Calculated properties

formation of cyclo[C(CHC)CH(O)CHCCH]* and H* from cyclo[C(CHC)CH(O)CHCHCH]* on the Rh(100) facet by rev-vdW-DF2 => C-H distance in the transition state (breaking bond) 1.70 Å, magnitude of the transition state's imaginary frequency (rigid slab) 810 cm-1, net Bader charge on the adsorbate in the transition state -1.05 e, zero-point correction to the forward barrier -0.23 eV
the reaction Ir(hfac)* + O* → Ir(CF3C(O)CC(CF3)O)* + OH* on Ir(100), hfac: hexafluoroacetylacetonate by rev-vdW-DF2 => C-H distance in the transition state (breaking bond) 1.52 Å, H-O distance in the transition state (forming bond) 1.13 Å, magnitude of the transition state's imaginary frequency (rigid slab) 939 cm-1, net Bader charge on the adsorbate in the transition state -1.33 e, zero-point correction to the forward barrier -0.16 eV
HCOOH* dissociation to COOH* + H* on PF3/Ru(0001) with 2.9 PF3 species/nm², periodic surface cell of 1.02 square nanometres by rev-vdW-DF2 => C-H distance in the transition state (breaking bond) 1.39 Å, magnitude of the transition state's imaginary frequency (rigid slab) 464 cm-1, net Bader charge on the adsorbate in the transition state -0.47 e, zero-point correction to the forward barrier -0.14 eV